Simulation summary

With r²SCAN, we obtain for an O atom (bonded to 2 In and 2 Zn; to 2 In, 1 Ga and 1 Zn without the defect; 2.80 Å from the defect) at an O vacancy with one H 3.6 Å away (charge -1; as H on metal; the missing O was bonded to 2 In, 1 Ga and 1 Zn; the metals nearest to the vacant site are Zn at 1.8 Å, In at 1.8 Å, Zn at 2.5 Å, In at 2.7 Å and In at 3.5 Å) in a-In–Ga–Zn–O with cation ratio In:Ga:Zn = 4:1:1 (remark: not checked against measurements; a learned potential made the glass; it may ionize in a larger cell; metals trap two of the electrons, and in HSE06 such forms are almost never as stable as charge +1; without the cell's charged background, about 0.2 eV higher per unit of positive charge; with the core hole its sign may differ) an initial-state O 1s core-level shift (CLS) from the mean O binding energy in the defect-free film of -0.42 eV and an O 1s binding energy shift without final-state effects, relative to the same atom in the absence of the defect of -0.35 eV.
Calculations on the recoil ejection of GeHSiF3 from the surface of (2×1)-reconstructed Si0.5Ge0.5(100) surface with one H bonded to each dimer atom and 3.3 HF per nm² added afterward (one run with GeHSiF3 recoiling as a unit at an initial 6.279 eV along the outward normal, bound to the surface by 2 Ge–Ge bonds, its Ge starting 3.13 Å below the uppermost atom, 1.22 nm² supercell at 0 K) with r2SCAN molecular dynamics yield a ΔE_pot at 316.3 fs of 4.34 eV.
With RPBE on r2SCAN geometries, we obtain for a Sb substitutional on C (SbC) in HfC (hafnium carbide) (Fm-3m) (rich limits from the elemental reference phases or the onset of spontaneous vacancy formation, neglecting secondary compound phases) (remark: not checked against measurements) a defect formation energy of dissolved Sb, Hf-rich chemical potentials, bulk Sb reference of 4.91 eV and a defect formation energy of dissolved Sb, C-rich chemical potentials, bulk Sb reference of 6.03 eV.
Calculations on (Ca, Hf) co-doped layered hexagonal AlN with 16.7% Ca and 16.7% Hf on the cation sites, layers held flat (εxx = εyy = -2% referred to the wurtzite phase's (0001) plane, one SQS realization, Al32Ca8Hf8N48) with LDA (remark: not checked against measurements) yield a lattice parameter a of 3.212 Å and a cell length c of 4.658 Å.
Calculations on a Ni substitutional on In (NiIn) in cubic indium oxide (site In (S6), q = -1, 2 unpaired electrons, free-carrier scattering off, N_def = 1×10²⁰/cm³) with r2SCAN + T-matrix and Boltzmann transport (remark: this method missed its lab check on dopants that give free carriers; the defect's scattering is probably a little low; leaves out scattering by the defect's spin or reorientation) yield a phonon thermal conductivity at room temperature with mean free paths limited to 20 nm by boundary scattering of 3.67 W/(m K), a phonon thermal conductivity at room temperature with mean free paths limited to 100 nm by boundary scattering of 6.13 W/(m K) and a phonon thermal conductivity at room temperature with mean free paths limited to 1000 nm by boundary scattering of 10.4 W/(m K).
With PBEsol + harmonic transition-state theory on rescaled r2SCAN geometries and vibrations, we obtain for diffusion of interstitial F in TiC (titanium carbide) (Fm-3m) (F replacing C at rest, the C atom kicked out, gas reference F2 at 1 bar, dilute, no compounds formed) (remark: not checked against measurements; one saddle of the network is mostly a move of host atoms, with an assumed prefactor; a lower path may have been missed; beyond the dilute limit, so only a formal value) a log₁₀ of the permeability Φ (atoms m⁻¹ s⁻¹) at 100 °C of -28.9, a log₁₀ of the permeability Φ (atoms m⁻¹ s⁻¹) at 400 °C of -7.3 and a log₁₀ of the permeability Φ (atoms m⁻¹ s⁻¹) at 800 °C of 2.7.
Calculations on the second transition state in the aqueous cleavage of the Si-Si bond of Si(OH)F-Si on an edge of a ten-atom cage cut from silicon and capped with H, as on a (100) face (a cluster model of silicon) by NH2O⁻ (3 further explicit waters, etchant at 1 mol/L, associative path; at this point: Si-Si breaks) with B3LYP-D4/C-PCM yield a Si–Si_LG distance (LG: leaving group) of 2.959 Å and an imaginary frequency (absolute value) of 40 1/cm.
Calculations on tetragonal P42/nmc ZrO2 co-doped with Y on 3.12% of cation sites and H on 1.56% of anion sites (fully relaxed Zr31YO63H supercell, one special quasi-random structure) with r2SCAN+rVV10 yield a Z*(Y), mean of 3.91 e, a Z*(Zr), mean of 5.44 e, a Z*(O), mean of -2.72 e and a Z*(H), mean of -0.96 e.
Calculations on the reaction Ir(EtCp)(cod)* → Ir(cyclo[C(CH2CH2)CHCHCHCH])(cod)* + H* on Ir(100) (cod: 1,5-cyclooctadiene) with harmonic transition-state theory on RPBE//rev-vdW-DF2 (remark: an adsorbate's ring lies on the surface, and has nearly left its metal) yield a 300 °C reverse rate constant per site at unit coverages, log10(k/s⁻¹) of -9.6.
With r2SCAN + transition-state theory with a kT/h prefactor, we obtain for a three-N-backed Al dangling-bond trap near Si3N4 on polar-face Al0.25Ga0.75N (0.7 Å into the Al0.25Ga0.75N from interface 1, the metal face, (0001), of Al0.25Ga0.75N against Si3N4, total charge 0, reaction: Al-H → bare Al + H on a nearby anion) (remark: one path at one site in one model; not checked against measurements) a lg(kf/s⁻¹), ZPE-corrected, at 125 °C of -14.9 and a lg(kf/s⁻¹), ZPE-corrected, at 400 °C of -3.3.
With r²SCAN, we obtain for an O atom (bonded to 3 Zn; to 4 Zn without the defect; 3.81 Å from the defect) at an O vacancy holding one H (charge +1; as H on metal; the missing O was bonded to 1 In and 3 Zn; nearest metals Zn at 2.0 Å, Zn at 2.1 Å, In at 2.4 Å, Zn at 2.8 Å and Zn at 3.4 Å) in amorphous indium zinc oxide with an atomic In:Zn ratio of 1:3 (remark: such values missed their lab check; a learned potential made the glass) a ¹⁷O quadrupolar coupling constant C_Q of 3.21 MHz and a quadrupolar asymmetry of 0.73.
With r²SCAN, we obtain for an O atom (bonded to 4 In; 2.64 Å from the defect) at interstitial H (charge -1; as H on metal; nearest metals In at 1.7 Å, Ga at 2.4 Å, Ga at 2.9 Å, In at 2.9 Å and In at 3.2 Å) in amorphous In-Ga-Zn oxide (In:Ga:Zn = 3:1:1) (remark: not checked against measurements; a learned potential made the glass; usually not the lowest form at this charge; without the cell's charged background, about 0.2 eV higher per unit of positive charge; with the core hole its sign may differ) an initial-state O 1s core-level shift (CLS) from the mean O binding energy in the defect-free film of -0.57 eV and an O 1s binding energy shift without final-state effects, relative to the same atom in the absence of the defect of -0.46 eV.